The (110) surface of Pd2GeSi (space group P4/mmm) (8.6 Å film) was studied in PBEsol (remark: doubtful), where its density of states within about 0.2 eV of the Fermi energy equals 0.398 states/eV per atom.
Within PET-MAD-S 1.6 (machine-learned potential), W2MoSi5Ge (space group C2) is found to have a modulus of rigidity (Hill average) of 148.9 GPa, a Hill-averaged Young's modulus of 355.6 GPa, a max. Γ phonon freq. (computed cell) of 411.5 cm^-1 and a ΔE_mix vs. C222 W2MoSi6 and C222 W2MoGe6 of 13.06 meV atom⁻¹.
Within PET-OMat-S (machine-learned potential), germanium substituting for silicon in low cristobalite (SiO2) (site fraction 1/8) is found to have a substitution energy of 3.69 eV.
Within WC, the (100) surface of CoCuGe2 (space group Pmn21) (8.7 Å film) is found to have a calculated bandgap energy of 0.00 eV.
Within PBE, a MnP-type NiSi(100) slab (space group No. 62) (slab thickness = 5.2 Å) is found to have a density of states within about 0.2 eV of the Fermi energy of 0.722 states/eV per atom.
Within PBE, a HfZr5N6(100) slab (space group No. 12) (slab thickness = 6.9 Å) (remark: doubtful: the k-mesh, or the interpolation on it, may be too coarse) is found to have a density of states within about 0.2 eV of the Fermi energy of 0.329 states/eV per atom.
Within PBE, a neutral native gallium interstitial in CuPt-ordered Ga2AsSb (periodic cell with 28 atoms) is found to have a maximum host-atom displacement Δr_max of 0.168 Å.
a ZrGeO4(010) slab (space group No. 65) (slab thickness = 16.7 Å) was studied in PBE, where its VBM depth below vacuum equals 7.11 eV.
Within MACE-MPA-0+D3(BJ) (machine-learned potential), a two-dimensional structure of As2SSe2 (space group No. 8) (1L) is found to have a cleavage energy of 0.35 J/m^2.
a BiSbSTe2(010) slab (space group No. 6) (slab thickness = 14.7 Å) was studied in PBE0@PBE, where its calculated bandgap energy equals 1.51 eV.
Within vdW-DF, phosphorus substituting for oxygen (site 2 of 4) in LaYNb2O8 (space group No. 5) (12.5% P-doped) is found to have a net magnetic moment of the simulation cell (spin only) of 1 μ_B and a maximum spin magnetic moment on a single atom of 0.537 μ_B.
a Pb5Se2Te3(010) slab (space group No. 12) (slab thickness = 6.3 Å) was studied in PBEsol, where its VBM depth below vacuum equals 4.39 eV.
a TiGaSb(100) slab (space group No. 43) (slab thickness = 7.9 Å) was studied in rev-vdW-DF2, where its calculated bandgap energy equals 0.00 eV.
Within PBE, NbCoPb (space group Imm2) (under +3% of biaxial strain in the (110) plane) is found to have a calculated largest energy gap near the Fermi level of 0.884 eV and a calculated occupied-unoccupied gap of 0.884 eV.
Within PBEsol, EuSe (space group No. 225) is found to have a maximum spin magnetic moment on a single atom of 6.568 μ_B. In experiments on it, the ordered moment is 6.96 μB (NaCl type, for Eu, extrapolated to 0 K).
Within HSEsol, ScInAl2O6 (space group No. 146) is found to have a calculated largest energy gap near the Fermi level of 5.233 eV and a calculated occupied-unoccupied gap of 5.233 eV.
A two-dimensional structure of HfZrSn2S8 (space group No. 6) (2L) was studied in LDA, where its VBM depth below vacuum equals 6.74 eV.
a CsAg3S2(100) slab (space group No. 12) (slab thickness = 14.6 Å) was studied in PBE+D4, where its VBM depth below vacuum equals 3.97 eV.
Selenium substituting for tellurium in Sn2S3Te (space group No. 156) (site fraction 1/4) was studied in PET-OMat-S (machine-learned potential) (remark: doubtful: it includes the strain energy of another functional's geometry), where its substitution energy equals -0.60 eV.
Mo2C (space group Pbcn) was studied in PBE, where its density of states within about 0.4 eV of the Fermi energy equals 0.558 states/eV per atom.
antifluorite Rb2Se was studied in PBE, where its m_e* equals 0.32 m_e.
The (111) surface of HfIr3 (space group Pm-3m) (6.8 Å film) was studied in r²SCAN, where its workfunction equals 4.92 eV.
Neutral bismuth on the tellurium site in BiTeCl (space group No. 186) (biaxial ε_∥ = -1%, (0001) plane in the ordered lattice's basis, cell size 24 atoms) was studied in HSE06 (remark: doubtful), where its net magnetic moment of the simulation cell (spin only) equals 0.008 μ_B and its maximum spin magnetic moment on a single atom equals 0.003 μ_B.
Within r2SCAN+D3(BJ), a two-dimensional structure of PbSnO2 (space group No. 129) (1L) (remark: doubtful) is found to have a VBM depth below vacuum of 4.37 eV.
Ga2AlInAs2BiSb (space group No. 6) was studied in PBEsol (remark: doubtful), where its modulus of rigidity (Hill average) equals 28.10 GPa, its Hill-averaged Young's modulus equals 71.79 GPa, its Poisson's ratio (Hill) equals 0.277, its v_L (polycrystal) equals 3.995 km/s, its polycrystalline shear wave velocity equals 2.218 km/s and its elastic-constant Debye temperature T_D equals 243.1 K.
A neutral vacancy on the indium sublattice (next to 6 In and 6 Ta) in ScTaInC (space group No. 187) (32-atom simulation cell, with respect to the elemental phases) was studied in PBE, where its ΔE_f equals 2.83 eV.
Within r²SCAN, a C(10-11) slab (space group No. 148) (13.4 Å layer with hydrogen surface passivation) is found to have a surface formation energy with respect to the bulk and H2 molecules of -1.683 J/m^2.
Rh2CoNiAl4 (space group No. 123) was studied in PBEsol, where its unit-cell parameter a equals 5.827 Å and its unit cell dimension c equals 2.928 Å.
The (101) surface of LaSbTe (space group P4/nmm) (7.9 Å film) was studied in PBEsol, where its electron affinity equals 4.70 eV.
a TaNO(110) slab (space group No. 12) (slab thickness = 11.1 Å) was studied in LDA, where its electron affinity equals 4.56 eV.
Within PBEsol, the (11-20) surface of HfMoN2 (space group P-6m2) (4.4 Å film) is found to have a density of states within about 0.2 eV of the Fermi energy of 0.675 states/eV per atom.
Hf3Ge2 (space group P4/mbm) was studied in PBEsol, where its unit-cell parameter a equals 7.101 Å, its unit cell dimension c equals 3.650 Å, its theoretical density equals 12.29 g/cm^3, its ⟨d_NN⟩ equals 2.687 Å and its minimum nearest-neighbour distance equals 2.620 Å. Measurements on Hf3Ge2 (P4/mbm) find a = 7.06, c = 3.72 Å (U3Si2 type).